{"formula": "ZnAlNO", "sg": "Pmc21", "case": "As substituting for O, 1 in 8", "xc": "GGA-PBEsol", "net magnetic moment of the simulation cell (spin only) [μB]": 0.925, "maximum atom-resolved spin moment [μB]": 0.256}